Computed values

According to r2SCAN meta-GGA, a Si dangling bond (backed by two Si and one Ge, a model of the Pb1 centre) near the interface of SiO2 on pseudomorphic Si0.75Ge0.25(001) with the in-plane lattice constant of Si (1.0 Å into the Si0.75Ge0.25 from interface 1, total charge +1, reaction: Si-F → bare Si + F in a nearby bond) (remark: one path at one site in one model; the bonds that change differ from those named; not checked against measurements) has an energy of the transition state relative to the neutral passivated site alone and a hole at the valence edge of Si0.75Ge0.25 of 2.47 eV.